First-principles data

[PBEsol] α-cristobalite SiO2(101) with 4.9 single silanols per nm², band of the rock of CH2 bonded to C and O (mixed with the bend of OH bonded to C and Hf; skeletal bend at OH bonded to C and Hf; the 3rd highest in wavenumber of 3 such; one mode per cell) at the reacting site after the step O-HfCl3* + glycol → O-HfCl2(OCH2CH2OH)* + HCl (earlier: HfCl4 binds at O-H and loses Cl as HCl), 1.6 nm² cell (remark: not checked against measurements; another conformer than in r2SCAN+rVV10; the product may have lower forms; rough, from few k-points): infrared band strength per cell, summed over the two in-plane axes = 20 km/mol